First-principles data

Within DD-RSH-CAM, Pb at the Bi position in Bi<sub>2</sub>Te<sub>3</sub> (space group C2/m) (Wyck. 4i, x/a = 0.23, y/b = 0, z/c = 0.69) is found to have a transition level above valence band (+1/-1) of 0.29 eV and a transition level below conduction band (+1/-1) of 0.12 eV.
A (10-12)-oriented surface of Pd<sub>2</sub>MgLaGe<sub>2</sub> (space group P-3m1) (outermost layer Ge, subsurface LaMgPd<sub>2</sub>) was studied in r²SCAN, where its surface energy equals 0.96 J/m2.